DFT results

compound & symmetry & system & functional & remark & result \\
\hline
C2H6 adsorbed on Al-terminated γ-TiAl(110) & - & - & RPBE//rev-vdW-DF2 & the same calculation in rev-vdW-DF2 missed its lab check & adsorption energy E$_{ads}$ (negative = bound) 0.07 eV; formation energy relative to CH$_{4}$(g) and H$_{2}$(g) 0.89 eV \\
free-standing (101) slab of polar orthorhombic (Pca21) HfO$_{2}$ with 8 cation layers & - & P along c, adsorption of 1 NH$_{2}$⁻ on the P+ surface and 1 H⁺ on the P− surface per 36 Å² & PBEsol on r2SCAN+rVV10 geometries & not checked against measurements & surface energy per unit area (mean of both faces, relative to the crystal and free NH3 at 0 K) 1.39 J/m²; ΔE vs. bulk m-phase (P21/c) and free NH$_{3}$ at 0 K 453.8 meV per cation; bulk energy of the parent phase with respect to monoclinic P21/c bulk 60.0 meV per cation; reaction energy relative to the bare film per pair of charges added to the surfaces, with uptake of NH$_{3}$ (negative if favorable) -2.648 eV \\
MoSi2 & I4/mmm & interstitial Ag & RPBE on r2SCAN geometries & not checked against measurements; may not be converged with the cell's size & E$_{sol}$(Ag) vs. bulk Ag 6.39 eV \\
H-terminated In$_{0.5}$Ga$_{0.5}$P(001)-(2×2) & - & reaction In(CH3)3(g) + H* → In(CH3)2* + CH4(g) (exchange with a surface group; the molecule's C atom bonds to the surface group's H atom, and the rest of the molecule stays on the surface) at a surface P atom, 1 H atom per dimer, A$_{cell}$ = 1.28 nm² & transition-state theory on rev-vdW-DF2//r2SCAN+rVV10 & not checked against measurements; one random arrangement of the alloy & log10 r (r in s⁻¹ per free site), from the gas phase at 1 Torr and 400 °C 0.7; log10 r (r in s⁻¹ per free site), from the gas phase at 1 Torr and 550 °C 0.6; log10 r (r in s⁻¹ per free site), from the gas phase at 1 Torr and 700 °C 0.6; log10[k(400 °C)/s⁻¹], starting from the adsorbed state 7.0; log10[k(550 °C)/s⁻¹], starting from the adsorbed state 8.0; log10[k(700 °C)/s⁻¹], starting from the adsorbed state 8.7 \\
a-SiO$_{2}$ surface terminated by 4.1 Si-CH$_{3}$ nm⁻² & - & reaction Mo(CO)6 → MoC6O6(CH3)* (in which the surface's Si-C bond parts, with what it took from the surface in brackets), A = 1.45 nm², P = 10 Pa & transition-state theory on optB88-vdW//r2SCAN+rVV10 & r2SCAN+rVV10 missed its lab check on sticking probabilities; may include the release of crowding strain; one patch of a glass that a learned potential made; the slab may have a lower form; with estimated vibrations & base-10 logarithm of the per-site net rate in s⁻¹ at 150 °C, assuming no competing reactions -33.5; base-10 logarithm of the per-site net rate in s⁻¹ at 250 °C, assuming no competing reactions -26.9; base-10 logarithm of the per-site net rate in s⁻¹ at 350 °C, assuming no competing reactions -22.4; base-10 logarithm of the per-site net rate in s⁻¹ at 450 °C, assuming no competing reactions -19.2 \\
H-passivated Si(001)-2×1, except at the reaction site, with a single Sb atom in the closest non-bonded top-layer site of the same type & - & reaction Cl* + H* → HCl(g) (recombinative desorption) at neighbouring atoms of two dimers in one row (Si-Cl and Si-H), Sb left uncapped by H, simulation cell 2.36 nm² in area & rev-vdW-DF2//r2SCAN+rVV10 & not checked against measurements & ΔE to the non-interacting products (reaction energy) 3.10 eV; ΔE$_{rxn}$ (adsorbed products, before desorption) 2.92 eV; desorption energy of the gaseous product 0.18 eV \\
bare amorphous InGaZnO4 & - & surface Ga atom (bonded to 3 O; 1.3 Å below the adsorbate-free surface's top heavy atom) beside reacted AlMe2Cl (split into CH3AlCl (on O) and CH3 (on O)), coverage 0.86 per nm² & r2SCAN on r2SCAN+rVV10 geometries & one small patch, and a learned potential made the glass; other products may be lower & ground-state q$_{Bader}$(Ga) 1.34 e; Ga Bader charge (core-hole state, incl. hole charge) 1.52 e \\
gas-phase ion-pair formation e⁻ + GeH3(iBu) → GeH3⁻ + iBu⁺ (rearranged) + e⁻ & - & - & r2SCAN-D4//ωB97X-D3(BJ) & not checked against measurements & thermochemical reaction threshold ΔE(0 K) 7.82 eV \\
SiH2OH adsorbed on Ru(0001) & - & - & rev-vdW-DF2 & this method missed its lab check; a bond is so stretched that an adsorbate may be little more than its pieces; some starts fell apart, so it may be short-lived & E$_{f}$ [H$_{2}$O(g)/SiH$_{4}$(g)/H$_{2}$(g) reference] -3.28 eV \\
β-Si3N4(0001) with 6.0 Cl and 6.0 NH per nm² & - & reaction Cl* + BuSH → SBu* + HCl (BuSH = butanethiol), 1.50 nm² cell, gas at 10 Pa & transition-state theory on HSE06-D3(BJ)//r2SCAN+rVV10 & r2SCAN+rVV10 missed its lab check on sticking probabilities & base-10 logarithm of the per-site net rate in s⁻¹ at 150 °C, assuming no competing reactions -20.8; base-10 logarithm of the per-site net rate in s⁻¹ at 250 °C, assuming no competing reactions -17.1; base-10 logarithm of the per-site net rate in s⁻¹ at 350 °C, assuming no competing reactions -14.6; base-10 logarithm of the per-site net rate in s⁻¹ at 450 °C, assuming no competing reactions -12.8 \\
GaN & - & Ga$_{i}$, charge +2, spin 1/2, about C3v symmetry, nucleus: N with 5 Ga at 1.95 to 2.23 Å, 1.95 Å from the atom with the most spin, mean of 3 alike & r2SCAN on HSE06 geometries & in a test radical the isotropic part was over 25% off the all-electron value & isotropic part of the nitrogen-14 hyperfine tensor 34.1 MHz; b(¹⁴N) in A∥ = a + 2b 3.35 MHz \\
gaseous SnH2(iPr) & - & name: dihydrido(isopropyl)tin & ωB97M-V//ωB97X-D3(BJ) & - & Sn 5p character of the orbital vacated on vertical ionization 69 %; Sn 5s character of the orbital vacated on vertical ionization 10 %; C 2p character of the orbital vacated on vertical ionization 9 %; H 1s character of the orbital vacated on vertical ionization 9 %; rms radius of the orbital vacated by ionization without geometry relaxation 1.9 Å \\
In-Ga-Zn oxide (amorphous, 3:1:2 metal atomic ratio) & - & In atom (neighbours O at 2.11, 2.14, 2.15, 2.22, 2.31 and 2.44 Å; nearest metal Ga at 3.03 Å; 2.78 Å from the defect) at interstitial H (charge +1; as a hydroxyl; nearest metals In at 2.6 Å, In at 2.7 Å, In at 2.8 Å, Ga at 2.8 Å and In at 2.9 Å) & r2SCAN ΔSCF & not checked against measurements; a learned potential made the glass; without the cell's charged background, about 0.2 eV higher per unit of positive charge & ΔE$_{B}$(In 3d) with respect to the pristine-film In average 0.33 eV \\
gaseous CoMe2 & - & name: dimethylcobalt & ωB97M-V without VV10//ωB97X-D3(BJ) & - & permanent electric dipole moment 1.18 D \\
oxygen-vacancy–hydrogen complex near the interface of an amorphous Al$_{2}$O$_{3}$ film on amorphous InGa$_{3}$Zn$_{2}$O$_{8}$ & - & 0.8 angstroms inside the InGa$_{3}$Zn$_{2}$O$_{8}$ (amorphous) from interface 2 & HISS & one site in one model; one charge is only metastable; the passivant doesn't stay bonded at the defect; includes a wider rearrangement of the stack; the same calculation in HSE06 missed its lab check & E$_{t}$ − E$_{v}$ (+3/+2), a-InGa$_{3}$Zn$_{2}$O$_{8}$ 5.75 eV \\
an isolated pair of neutral Na and Ti atoms & - & lowest electronic state found, relative to the separate atoms & scalar-relativistic PBE0 & not checked against measurements & interaction energy at a separation of 1.5 Å 7.611 eV; interaction energy at a separation of 1.6 Å 5.197 eV; interaction energy at a separation of 1.8 Å 2.516 eV; interaction energy at a separation of 2 Å 1.159 eV; interaction energy at a separation of 2.2 Å 0.370 eV; interaction energy at a separation of 2.4 Å -0.108 eV \\
tetragonal P42/nmc Hf$_{0.5}$Zr$_{0.5}$O$_{2}$ with Ga substituting 6.25% of the cation sites and charge-compensating vacancies on 1.56% of the O sites & - & polar-phase (111) in-plane lattice, ε$_{∥}$ = 0%, this phase in its lowest-energy epitaxial orientation, single quasirandom Hf$_{15}$Zr$_{15}$Ga$_{2}$O$_{63}$ supercell & DFT-r2SCAN & not checked against measurements; the tetragonal cell is distorted, and is tetragonal only on average & average high-frequency dielectric constant ε$_{∞}$ 4.82 \\
Ag at the Σ3 symmetric tilt GB (coherent twin, plane (112), axis [1$\bar{1}$0]) in bcc Mo & - & solute in place of Mo, solute density per area 8.22 nm⁻² & LAK + Landauer transport & the same calculation in r2SCAN missed its lab check on pure metals' clean boundaries; the solute changed the boundary's structure; may not be converged & added area-specific resistance vs. the undoped boundary 0.413 fΩ m²; specific resistance 1.09 fΩ m²; mean electron reflectivity 55.6 %; G/A (Landauer) 0.5109 ×10¹⁵ S/m² \\
B2 LuPd & - & r2SCAN-optimized geometry & DFT-r2SCAN & - & ρλ at constant λ 8.42 ×10⁻¹⁶ Ω m² \\
CH$_{3}$N(C)CH$_{2}$CH adsorbed on the Al/Co termination of CoAl(110) & - & - & optB88-vdW//rev-vdW-DF2 & the same calculation in rev-vdW-DF2 missed its lab check; the program warned about an electronic state & E$_{f}$ [CH$_{4}$(g)/NH$_{3}$(g)/H$_{2}$(g) reference] 3.91 eV \\
elementary step cyclo[C(CH$_{3}$)(SiI)CHCHCHCH]* → cyclo[C(CH$_{3}$)(Si)CHCHCHCH]* + I* over Si-terminated PtSi(011) (lattice parameters b < a < c) & - & - & harmonic transition-state theory on optB88-vdW//rev-vdW-DF2 & the same calculation in rev-vdW-DF2 missed its lab check on barriers; the saddle has no imaginary mode on a rigid slab & log10 of the forward rate coefficient in s⁻¹ at 200 °C 11.7; log10 of the forward rate coefficient in s⁻¹ at 300 °C 11.8; log10 of the forward rate coefficient in s⁻¹ at 400 °C 11.9; log10 of the backward rate constant in site⁻¹ s⁻¹ at 300 °C and unit coverages 8.7 \\
wurtzite AlN alloyed with Gd at 8.33% of the cation sites & - & (0001)-oriented film at -3% biaxial strain, single Al$_{44}$Gd$_{4}$N$_{48}$ special quasirandom structure & DFT (LDA) & not checked against measurements & open-circuit LA velocity along c, v$_{L}$^D 9.91 km/s \\
gas-phase DEA reaction BeBr$_{2}$ + e⁻ → BeBr + Br⁻ & - & - & B2GP-PLYP-D3(BJ)//ωB97X-D3(BJ) & not checked against measurements & thermochemical reaction threshold ΔE(0 K) 1.49 eV \\
gas-phase reaction Hf(NiPr2)(OMe)3 → HfH(OMe)3 + iPrN=CMe2 & - & - & r2SCAN-D4//PBE0-D3(BJ) & not checked against measurements & enthalpy of reaction at 298 K 162.2 kJ mol⁻¹ \\